Benchmark for MgHg (Pm-3m)

### Lattice constant a
| source | value | notes |
|---|---|---|
| DFT (PBEsol) | 3.437 Å | calculated |
| lab | 3.448 Å | B2 |
| lab | 3.45 Å | cP2 |

### Band gap
| source | value | notes |
|---|---|---|
| r2SCAN+rVV10 | 0.00 eV | calculated |
| DFT (LDA) | 0.00 eV | calculated |
| DFT (PBE) | 0.00 eV | calculated |
| DFT (PBEsol) | 0.00 eV | calculated |
| DFT (r2SCAN) | 0.00 eV | calculated |
| PBEsol+D3(BJ) | 0.00 eV | calculated |
| lab | 0 eV | B2, CsCl type, a metal, no gap |

### Superconducting temperature
| source | value | notes |
|---|---|---|
| isotropic Eliashberg theory in PBEsol | 0.7 K | calculated |
| anisotropic Eliashberg theory in PBEsol | 0.7 K | calculated |
| lab | 1.39 K | CsCl type |
| lab | 1.4 K | B2, CsCl type |